compound & space group & case & functional & remark & result \\
\hline
Ba4O15PbTi5 & P4/mmm, no. 123 & +2.25% biaxial strain in the (001) plane, other dimensions held & PET-MAD-S 1.6 (machine-learned potential) & - & energy difference ΔE with respect to the unstrained lattice 15.12 meV/atom; ⟨σ∥⟩ (tension positive) 8.061 GPa \\
Pb3Zr2TiO9 & Amm2 & -3% biaxial strain in the (100) plane & MACE-MPA-0 (machine-learned potential) & - & energy difference ΔE with respect to the unstrained lattice 16.20 meV/atom; ⟨σ∥⟩ (tension positive) -6.604 GPa \\
2H-tungsten diselenide & - & -2.25% biaxial strain in the (0001) plane, other dimensions held & PET-MAD-S 1.6+D3(BJ) (machine-learned potential) & - & energy difference ΔE with respect to the unstrained lattice 15.47 meV/atom; ⟨σ∥⟩ (tension positive) -5.528 GPa \\
LaYPt4Ga4 & P4mm & -1% biaxial strain in the (001) plane & GGA-PBE & doubtful: it includes the strain energy of another functional's geometry & energy difference ΔE with respect to the unstrained lattice 7.010 meV/atom \\
InTe (indium monotelluride) & - & isolated sheet, +2% biaxial strain in its plane & PET-OMAD-S (machine-learned potential) & - & energy difference ΔE with respect to the unstrained lattice 5.080 meV/atom; mean normal membrane stress (tension positive) 0.976 N/m \\
BP (boron phosphide) & P6_3/mmc, no. 194 & -0.5% uniaxial strain along [1-100] & GFN1-xTB (tight binding) & - & energy difference ΔE with respect to the unstrained lattice 0.436 meV/atom; axial stress under uniaxial loading (tensile positive) -1.788 GPa \\
O8Si3Ti & P-4m2, no. 115 & +2% uniaxial strain along [001] & r²SCAN & - & energy difference ΔE with respect to the unstrained lattice 1.687 meV/atom; axial stress under uniaxial loading (tensile positive) 1.495 GPa \\
zincblende gallium arsenide & - & -1.6% biaxial strain in the (001) plane & PET-OMat-S (machine-learned potential) & - & energy difference ΔE with respect to the unstrained lattice 4.132 meV/atom; ⟨σ∥⟩ (tension positive) -1.743 GPa \\
CuScTe2 & P3m1, no. 156 & -1% uniaxial strain along [11-20] & GGA-PBE & - & energy difference ΔE with respect to the unstrained lattice 0.550 meV/atom; axial stress under uniaxial loading (tensile positive) -0.640 GPa \\
Gd2EuO3 & Imm2 & +1.5% uniaxial strain along [100] & MACE-MPA-0 (machine-learned potential) & - & energy difference ΔE with respect to the unstrained lattice 1.114 meV/atom; axial stress under uniaxial loading (tensile positive) 1.188 GPa \\
H5K3Zn & I4/mcm, no. 140 & -0.75% biaxial strain in the (001) plane & GGA-PBEsol & - & energy difference ΔE with respect to the unstrained lattice 0.532 meV/atom; ⟨σ∥⟩ (tension positive) -0.255 GPa \\
Si5Sn & Imm2, no. 44 & -3% biaxial strain in the (001) plane, other dimensions held & GGA-PBEsol & - & energy difference ΔE with respect to the unstrained lattice 25.48 meV/atom; ⟨σ∥⟩ (tension positive) -6.403 GPa \\